DFT results

## MgCd5SSe2Te3 [Cm]
PET-OMAD-S (machine-learned potential) results
shear modulus (VRH average): 13.62 GPa
Young's modulus (Voigt–Reuss–Hill average): 37.08 GPa
highest zone-center phonon frequency of the computed cell: 314.9 cm^-1
energy relative to the composition-weighted average of Cd₆SSe₂Te₃ and Mg₆SSe₂Te₃ in their Cm forms: 6.890 meV/atom

## ScInN2 [P4/mmm]
DFT (r2SCAN) results
shear modulus (VRH average): 126.7 GPa
Young's modulus (Voigt–Reuss–Hill average): 313.3 GPa
elastic tensor component C11: 395.3 GPa
elastic tensor component C12: 76.36 GPa
elastic tensor component C13: 131.8 GPa

## ordered Sn₀.₅Si₀.₅O₂ [C222₁, no. 20]
DFT-PBEsol results
shear modulus (VRH average): 15.78 GPa
Young's modulus (Voigt–Reuss–Hill average): 30.52 GPa
highest zone-center phonon frequency of the computed cell: 1036 cm^-1
longitudinal sound velocity v_l (polycrystalline): 2.918 km/s
polycrystalline transverse sound velocity: 2.096 km/s
elastic-constant Debye temperature T_D: 266.6 K

## Au₃NbSe₄ [P-43m, no. 215]
DFT (r2SCAN) results
shear modulus (VRH average): 17.28 GPa
Young's modulus (Voigt–Reuss–Hill average): 44.28 GPa
elastic tensor component C11: 66.92 GPa
elastic tensor component C12: 17.19 GPa
elastic tensor component C44: 13.49 GPa

## Cd₄HgS₆Zn [Pm, no. 6]
Stillinger-Weber (force field) results
shear modulus (VRH average): 34.74 GPa
Young's modulus (Voigt–Reuss–Hill average): 88.23 GPa
highest zone-center phonon frequency of the computed cell: 419.3 cm^-1
energy relative to the composition-weighted average of Cd₅HgS₆ and Zn₅HgS₆ in their Pm forms: 9.712 meV/atom
ν_VRH: 0.270
longitudinal sound velocity v_l (polycrystalline): 4.586 km/s

## Na3LiGa4S8 [P-4]
PET-MAD-S 1.6 (machine-learned potential) results
shear modulus (VRH average): 12.28 GPa
Young's modulus (Voigt–Reuss–Hill average): 33.29 GPa
highest zone-center phonon frequency of the computed cell: 372.3 cm^-1
ν_VRH: 0.355
longitudinal sound velocity v_l (polycrystalline): 4.388 km/s
polycrystalline transverse sound velocity: 2.080 km/s

## TaNbW2S5O3 [Cm]
PET-MAD-S 1.6 (machine-learned potential) results
shear modulus (VRH average): 69.93 GPa
Young's modulus (Voigt–Reuss–Hill average): 184.0 GPa
highest zone-center phonon frequency of the computed cell: 673.9 cm^-1
energy relative to the composition-weighted average of TaNbW₂O₈ and TaNbW₂S₈ in their Cmm2 forms: 124.9 meV/atom
ν_VRH: 0.316
longitudinal sound velocity v_l (polycrystalline): 5.937 km/s

## C₂GeSi₁₁Sn₂ [Cm, no. 8]
MACE-MPA-0 (machine-learned potential) results
shear modulus (VRH average): 29.59 GPa
Young's modulus (Voigt–Reuss–Hill average): 77.14 GPa
highest zone-center phonon frequency of the computed cell: 557.2 cm^-1
energy relative to the composition-weighted average of Ge₃Si₁₁C₂ and Sn₃Si₁₁C₂ in their Cm forms: 18.52 meV/atom